Calculated properties

C$_2$MoTi in R$\bar{3}$m was studied in the RPA on a second structure type (on r²SCAN's orbitals), where its relative energy of the chalcopyrite form by the RPA equals 653 meV per atom and its absolute RPA energy difference from the chalcopyrite form equals 653 meV per atom.
IrKS$_2$ in R$\bar{3}$m was studied in the RPA on a second structure type (on r²SCAN's orbitals), where its relative energy of the chalcopyrite form by the RPA equals 307 meV per atom and its absolute RPA energy difference from the chalcopyrite form equals 307 meV per atom.